protonolysis reaction Al(CH<sub>3</sub>)<sub>2</sub>Cl(g) + CH<sub>3</sub>OH(g) → Al(CH<sub>3</sub>O)(CH<sub>3</sub>)Cl(g) + CH<sub>4</sub>(g) / PW6B95-D3(BJ)//ωB97X-D3(BJ) / Δ<sub>r</sub>H(298 K) -141.8 kJ/mol
a shorted capacitor of monoclinic (P21/c) HfO2 (001) between Mo(110) electrodes, 8 cation planes thick, clamped to the polar phase's lattice, twofold axis a along the polar phase's long axis, bcc Mo strained to fit the film, abrupt single-domain model / PBEsol on r2SCAN+rVV10 geometries (remark: not checked against measurements) / absolute value of the out-of-plane field E<sub>z</sub> in the film 0.0 MV/cm